Calculated properties

Compound	Symmetry	System	Theory	Result
ZnAuNb4C2	P-6m2, hexagonal	-	optB88-vdW	density of states within about 0.2 eV of the Fermi level 0.524 states/eV per atom
Ge5SiC2	R3m, rhombohedral	-	r²SCAN+rVV10	density of states within about 0.2 eV of the Fermi level 0.098 states/eV per atom
Ti3VC2N2	Cmmm	-	optB88-vdW	density of states within about 0.2 eV of the Fermi level 0.462 states/eV per atom
In2B2PSb3	R3m, rhombohedral	-	GAM	density of states within about 0.2 eV of the Fermi level 0.200 states/eV per atom
Al2InFe	I4/mmm, tetragonal	-	PBEsol+SOC	density of states within about 0.2 eV of the Fermi level 0.669 states/eV per atom; largest spin moment on one atom 0.445 μB; largest orbital moment on one atom, in size 0.017 μB
Zn2Pd2La4BC	I4/mmm, tetragonal	-1.2% strain applied along the [100] axis	rVV10	density of states within about 0.2 eV of the Fermi level 0.669 states/eV per atom
In3BP3Sb	P3m1, trigonal	with the lattice vectors of Ga3BP3Sb	N12	density of states within about 0.2 eV of the Fermi level 0.210 states/eV per atom
TaSiAs	P4/nmm, tetragonal	-	PBEsol	density of states within about 0.2 eV of the Fermi level 0.237 states/eV per atom